CuCdAlS3 [Cm], holes | r2SCAN + spin-orbit coupling (remark: The undoped crystal's own electrons and holes change the coefficient by 10 μV/K or more up to 10¹⁸ per cm³ at 900 K, and the second set's often at heavier doping and lower temperature too. Those values hang on the gap, and on giving electrons and holes the same relaxation time. r2SCAN usually makes a gap too narrow. HSE06 gives these bands a gap of 1.93 eV) | thermoelectric power at 300 K and a carrier density of 1e+18 cm⁻³ 616 μV/K | thermoelectric power at 300 K and a carrier density of 1e+19 cm⁻³ 417 μV/K | thermoelectric power at 300 K and a carrier density of 1e+20 cm⁻³ 219 μV/K | thermoelectric power at 300 K and a carrier density of 1e+21 cm⁻³ 52 μV/K
yttrium oxide fluoride [P21/c, #14], conduction electrons | HSE06 + spin-orbit coupling | thermoelectric power at 300 K and a carrier density of 1e+18 cm⁻³ -411 μV/K | thermoelectric power at 300 K and a carrier density of 1e+19 cm⁻³ -220 μV/K | thermoelectric power at 300 K and a carrier density of 1e+20 cm⁻³ -74 μV/K | thermoelectric power at 300 K and a carrier density of 1e+21 cm⁻³ -23 μV/K
AgZnGaTe3 [Cm], holes | r2SCAN + spin-orbit coupling (remark: The undoped crystal's own electrons and holes change the coefficient by 10 μV/K or more up to 10¹⁸ per cm³ at 600 K and up to 10¹⁹ at 900 K, and the second set's often at heavier doping and lower temperature too. Those values, of which some even have their sign reversed, hang on the gap, and on giving electrons and holes the same relaxation time. r2SCAN usually makes a gap too narrow. HSE06 gives these bands a gap of 0.83 eV) | thermoelectric power at 300 K and a carrier density of 1e+18 cm⁻³ 421 μV/K | thermoelectric power at 300 K and a carrier density of 1e+19 cm⁻³ 243 μV/K | thermoelectric power at 300 K and a carrier density of 1e+20 cm⁻³ 116 μV/K | thermoelectric power at 300 K and a carrier density of 1e+21 cm⁻³ 25 μV/K
YPd2Sb [Fm-3m, #225], conduction electrons | HSE06 + spin-orbit coupling | thermoelectric power at 300 K and a carrier density of 1e+18 cm⁻³ -7 μV/K | thermoelectric power at 300 K and a carrier density of 1e+19 cm⁻³ -7 μV/K | thermoelectric power at 300 K and a carrier density of 1e+20 cm⁻³ -7 μV/K | thermoelectric power at 300 K and a carrier density of 1e+21 cm⁻³ -7 μV/K
lithium strontium hexafluoroaluminate (LiSAF), hole carriers | HSE06 + spin-orbit coupling (remark: The holes are so heavy that they may hop rather than move in bands, which the calculation assumes) | thermoelectric power at 300 K and a carrier density of 1e+18 cm⁻³ 860 μV/K | thermoelectric power at 300 K and a carrier density of 1e+19 cm⁻³ 662 μV/K | thermoelectric power at 300 K and a carrier density of 1e+20 cm⁻³ 464 μV/K | thermoelectric power at 300 K and a carrier density of 1e+21 cm⁻³ 269 μV/K
KLi2BO3 [Pnma, #62], conduction electrons | r2SCAN + spin-orbit coupling | thermoelectric power at 300 K and a carrier density of 1e+18 cm⁻³ -423 μV/K | thermoelectric power at 300 K and a carrier density of 1e+19 cm⁻³ -231 μV/K | thermoelectric power at 300 K and a carrier density of 1e+20 cm⁻³ -78 μV/K
AgSb(PO4)2 [P-3, #147], conduction electrons | HSE06 + spin-orbit coupling | thermoelectric power at 300 K and a carrier density of 1e+18 cm⁻³ -418 μV/K | thermoelectric power at 300 K and a carrier density of 1e+19 cm⁻³ -226 μV/K | thermoelectric power at 300 K and a carrier density of 1e+20 cm⁻³ -76 μV/K
BaCaAl4O8 [Imm2, #44], conduction electrons | HSE06 + spin-orbit coupling | thermoelectric power at 300 K and a carrier density of 1e+18 cm⁻³ -378 μV/K | thermoelectric power at 300 K and a carrier density of 1e+19 cm⁻³ -190 μV/K | thermoelectric power at 300 K and a carrier density of 1e+20 cm⁻³ -58 μV/K
Cd2UO5 [C2/c, #15], conduction electrons | r2SCAN + spin-orbit coupling (remark: The electrons are so heavy that they may hop rather than move in bands, which the calculation assumes) | thermoelectric power at 300 K and a carrier density of 1e+18 cm⁻³ -799 μV/K | thermoelectric power at 300 K and a carrier density of 1e+19 cm⁻³ -601 μV/K | thermoelectric power at 300 K and a carrier density of 1e+20 cm⁻³ -402 μV/K | thermoelectric power at 300 K and a carrier density of 1e+21 cm⁻³ -198 μV/K
MgCdSeS [P3m1, #156], hole carriers | HSE06 + spin-orbit coupling | thermoelectric power at 300 K and a carrier density of 1e+18 cm⁻³ 474 μV/K | thermoelectric power at 300 K and a carrier density of 1e+19 cm⁻³ 281 μV/K | thermoelectric power at 300 K and a carrier density of 1e+20 cm⁻³ 117 μV/K | thermoelectric power at 300 K and a carrier density of 1e+21 cm⁻³ 44 μV/K
PbSe2 [I4/mcm], holes | HSE06 + spin-orbit coupling | thermoelectric power at 300 K and a carrier density of 1e+18 cm⁻³ -39 μV/K | thermoelectric power at 300 K and a carrier density of 1e+19 cm⁻³ 8 μV/K | thermoelectric power at 300 K and a carrier density of 1e+20 cm⁻³ 76 μV/K | thermoelectric power at 300 K and a carrier density of 1e+21 cm⁻³ 24 μV/K
Ba3WO6 [C2/m], electrons | HSE06 + spin-orbit coupling | thermoelectric power at 300 K and a carrier density of 1e+18 cm⁻³ -472 μV/K | thermoelectric power at 300 K and a carrier density of 1e+19 cm⁻³ -278 μV/K | thermoelectric power at 300 K and a carrier density of 1e+20 cm⁻³ -117 μV/K | thermoelectric power at 300 K and a carrier density of 1e+21 cm⁻³ -57 μV/K
orthorhombic-I zirconium oxide [Pbca, #61], hole carriers | r2SCAN + spin-orbit coupling | thermoelectric power at 300 K and a carrier density of 1e+18 cm⁻³ 710 μV/K | thermoelectric power at 300 K and a carrier density of 1e+19 cm⁻³ 512 μV/K | thermoelectric power at 300 K and a carrier density of 1e+20 cm⁻³ 315 μV/K | thermoelectric power at 300 K and a carrier density of 1e+21 cm⁻³ 133 μV/K
Cd4SiS6 [Cc, #9], hole carriers | HSE06 + spin-orbit coupling | thermoelectric power at 300 K and a carrier density of 1e+18 cm⁻³ 600 μV/K | thermoelectric power at 300 K and a carrier density of 1e+19 cm⁻³ 403 μV/K | thermoelectric power at 300 K and a carrier density of 1e+20 cm⁻³ 219 μV/K | thermoelectric power at 300 K and a carrier density of 1e+21 cm⁻³ 91 μV/K
Mg2InTaO6 [R3, #146], hole carriers | HSE06 + spin-orbit coupling | thermoelectric power at 300 K and a carrier density of 1e+18 cm⁻³ 680 μV/K | thermoelectric power at 300 K and a carrier density of 1e+19 cm⁻³ 483 μV/K | thermoelectric power at 300 K and a carrier density of 1e+20 cm⁻³ 294 μV/K | thermoelectric power at 300 K and a carrier density of 1e+21 cm⁻³ 140 μV/K
Sb2TeS2 [R3m, #160], hole carriers | HSE06 + spin-orbit coupling | thermoelectric power at 300 K and a carrier density of 1e+18 cm⁻³ 535 μV/K | thermoelectric power at 300 K and a carrier density of 1e+19 cm⁻³ 342 μV/K | thermoelectric power at 300 K and a carrier density of 1e+20 cm⁻³ 176 μV/K | thermoelectric power at 300 K and a carrier density of 1e+21 cm⁻³ 57 μV/K
mercuric molybdate [C2/c, #15], conduction electrons | r2SCAN + spin-orbit coupling | thermoelectric power at 300 K and a carrier density of 1e+18 cm⁻³ -596 μV/K | thermoelectric power at 300 K and a carrier density of 1e+19 cm⁻³ -399 μV/K | thermoelectric power at 300 K and a carrier density of 1e+20 cm⁻³ -215 μV/K | thermoelectric power at 300 K and a carrier density of 1e+21 cm⁻³ -100 μV/K
CdPtF6 [R-3], holes | r2SCAN + spin-orbit coupling (remark: The holes are so heavy that they may hop rather than move in bands, which the calculation assumes) | thermoelectric power at 300 K and a carrier density of 1e+18 cm⁻³ 827 μV/K | thermoelectric power at 300 K and a carrier density of 1e+19 cm⁻³ 628 μV/K | thermoelectric power at 300 K and a carrier density of 1e+20 cm⁻³ 430 μV/K | thermoelectric power at 300 K and a carrier density of 1e+21 cm⁻³ 232 μV/K
ZnSnSbAs [Cc, #9], hole carriers | HSE06 + spin-orbit coupling | thermoelectric power at 300 K and a carrier density of 1e+18 cm⁻³ 322 μV/K | thermoelectric power at 300 K and a carrier density of 1e+19 cm⁻³ 156 μV/K | thermoelectric power at 300 K and a carrier density of 1e+20 cm⁻³ 69 μV/K
Ho3AlC [Pm-3m, #221], hole carriers | HSE06 hybrid DFT | thermoelectric power at 300 K and a carrier density of 1e+18 cm⁻³ -32 μV/K | thermoelectric power at 300 K and a carrier density of 1e+19 cm⁻³ -30 μV/K | thermoelectric power at 300 K and a carrier density of 1e+20 cm⁻³ -10 μV/K | thermoelectric power at 300 K and a carrier density of 1e+21 cm⁻³ 36 μV/K
Ti(TeO3)2 [P21/c], electrons | HSE06 + spin-orbit coupling | thermoelectric power at 300 K and a carrier density of 1e+18 cm⁻³ -477 μV/K | thermoelectric power at 300 K and a carrier density of 1e+19 cm⁻³ -283 μV/K | thermoelectric power at 300 K and a carrier density of 1e+20 cm⁻³ -128 μV/K | thermoelectric power at 300 K and a carrier density of 1e+21 cm⁻³ -81 μV/K
Cu3ScS3 [R-3], holes | r2SCAN + spin-orbit coupling (remark: The undoped crystal's own electrons and holes change the coefficient by 10 μV/K or more up to 10¹⁸ per cm³ at 900 K, and the second set's often at heavier doping and lower temperature too. Those values hang on the gap, and on giving electrons and holes the same relaxation time. r2SCAN usually makes a gap too narrow. HSE06 gives these bands a gap of 1.95 eV) | thermoelectric power at 300 K and a carrier density of 1e+18 cm⁻³ 536 μV/K | thermoelectric power at 300 K and a carrier density of 1e+19 cm⁻³ 341 μV/K | thermoelectric power at 300 K and a carrier density of 1e+20 cm⁻³ 171 μV/K | thermoelectric power at 300 K and a carrier density of 1e+21 cm⁻³ 72 μV/K
CaGa2Se2S2 [Cccm], holes | r2SCAN + spin-orbit coupling | thermoelectric power at 300 K and a carrier density of 1e+18 cm⁻³ 536 μV/K | thermoelectric power at 300 K and a carrier density of 1e+19 cm⁻³ 340 μV/K | thermoelectric power at 300 K and a carrier density of 1e+20 cm⁻³ 159 μV/K | thermoelectric power at 300 K and a carrier density of 1e+21 cm⁻³ 45 μV/K
benitoite-type KCaP3O9, hole carriers | HSE06 + spin-orbit coupling | thermoelectric power at 300 K and a carrier density of 1e+18 cm⁻³ 720 μV/K | thermoelectric power at 300 K and a carrier density of 1e+19 cm⁻³ 522 μV/K | thermoelectric power at 300 K and a carrier density of 1e+20 cm⁻³ 324 μV/K | thermoelectric power at 300 K and a carrier density of 1e+21 cm⁻³ 129 μV/K
In2AlSb3 [I-4m2, #119], conduction electrons | r2SCAN + spin-orbit coupling (remark: The undoped crystal's own electrons and holes change the coefficient by 10 μV/K or more up to 10¹⁸ per cm³ at 900 K, and the second set's often at heavier doping and lower temperature too. Those values hang on the gap, and on giving electrons and holes the same relaxation time. r2SCAN usually makes a gap too narrow. HSE06 gives these bands a gap of 0.70 eV) | thermoelectric power at 300 K and a carrier density of 1e+18 cm⁻³ -125 μV/K | thermoelectric power at 300 K and a carrier density of 1e+19 cm⁻³ -64 μV/K | thermoelectric power at 300 K and a carrier density of 1e+20 cm⁻³ -88 μV/K
HBO2 [P21/c], holes | HSE06 + spin-orbit coupling (remark: The holes are so heavy that they may hop rather than move in bands, which the calculation assumes) | thermoelectric power at 300 K and a carrier density of 1e+18 cm⁻³ 791 μV/K | thermoelectric power at 300 K and a carrier density of 1e+19 cm⁻³ 593 μV/K | thermoelectric power at 300 K and a carrier density of 1e+20 cm⁻³ 394 μV/K | thermoelectric power at 300 K and a carrier density of 1e+21 cm⁻³ 195 μV/K
InGa3O6 [Cm, #8], hole carriers | HSE06 + spin-orbit coupling | thermoelectric power at 300 K and a carrier density of 1e+18 cm⁻³ 701 μV/K | thermoelectric power at 300 K and a carrier density of 1e+19 cm⁻³ 503 μV/K | thermoelectric power at 300 K and a carrier density of 1e+20 cm⁻³ 304 μV/K | thermoelectric power at 300 K and a carrier density of 1e+21 cm⁻³ 106 μV/K
zinc gallium sulfide [P-42m, #111], hole carriers | r2SCAN + spin-orbit coupling | thermoelectric power at 300 K and a carrier density of 1e+18 cm⁻³ 637 μV/K | thermoelectric power at 300 K and a carrier density of 1e+19 cm⁻³ 440 μV/K | thermoelectric power at 300 K and a carrier density of 1e+20 cm⁻³ 248 μV/K | thermoelectric power at 300 K and a carrier density of 1e+21 cm⁻³ 104 μV/K
Y3TaO7 [P-1, #2], conduction electrons | HSE06 + spin-orbit coupling | thermoelectric power at 300 K and a carrier density of 1e+18 cm⁻³ -638 μV/K | thermoelectric power at 300 K and a carrier density of 1e+19 cm⁻³ -440 μV/K | thermoelectric power at 300 K and a carrier density of 1e+20 cm⁻³ -242 μV/K | thermoelectric power at 300 K and a carrier density of 1e+21 cm⁻³ -68 μV/K
Tl3ScF6 [Fm-3m, #225], hole carriers | HSE06 + spin-orbit coupling | thermoelectric power at 300 K and a carrier density of 1e+18 cm⁻³ 678 μV/K | thermoelectric power at 300 K and a carrier density of 1e+19 cm⁻³ 480 μV/K | thermoelectric power at 300 K and a carrier density of 1e+20 cm⁻³ 286 μV/K | thermoelectric power at 300 K and a carrier density of 1e+21 cm⁻³ 116 μV/K
La3ONS2 [C2/m, #12], conduction electrons | HSE06 + spin-orbit coupling | thermoelectric power at 300 K and a carrier density of 1e+18 cm⁻³ -527 μV/K | thermoelectric power at 300 K and a carrier density of 1e+19 cm⁻³ -331 μV/K | thermoelectric power at 300 K and a carrier density of 1e+20 cm⁻³ -154 μV/K | thermoelectric power at 300 K and a carrier density of 1e+21 cm⁻³ -41 μV/K
BaSi2O5 [Pnma], electrons | HSE06 + spin-orbit coupling | thermoelectric power at 300 K and a carrier density of 1e+18 cm⁻³ -397 μV/K | thermoelectric power at 300 K and a carrier density of 1e+19 cm⁻³ -205 μV/K | thermoelectric power at 300 K and a carrier density of 1e+20 cm⁻³ -64 μV/K